First-principles data

When InGeGaTe3 (C2, #5) is calculated with WC, the mean density of states in a window of roughly ±0.4 eV centred on E_F is 0.401 states/eV per atom.
When Cd3TeS2 (C2, #5) is calculated with PBEsol (remark: without LO-TO splitting), the highest-frequency Γ mode without LO–TO splitting is 300 cm^-1.
We ran r2SCAN on LaYGeSe (R3m, #160) and found that its mean density of states in a window of roughly ±0.2 eV centred on E_F is 0.180 states/eV per atom, its ⟨v_F⟩ is 3.751 10⁵ m/s, its orientationally averaged unscreened plasma frequency is 1.517 eV, its unscreened plasma energy in the basal plane is 1.571 eV, its ħω_p,c is 1.403 eV and its ⟨ρλ⟩ (orientational average) is 96.14 10⁻¹⁶ Ω m².
We ran TM on PtPdS4 (P21/c) and found that its computed direct band gap is 1.149 eV.
When RhAgCu2 (Pmm2) is calculated with HSE06, the lowest optical phonon frequency at Γ (imaginary shown as negative) is 73.73 cm^-1.
We ran PBEsol on MgVFe4 (F-43m, #216) (in the unit cell of MgTiFe4) (remark: doubtful) and found that its lowest optical phonon frequency at Γ (imaginary shown as negative) is 166.7 cm^-1.
When K3Na3O2S (Cm, #8) is calculated with mTASK, the electron effective mass is 0.56 m0.
When TaZnAg (P4/nmm, #129) is calculated with PET-OMat-S (machine-learned potential), the E_f is 0.0 eV per atom.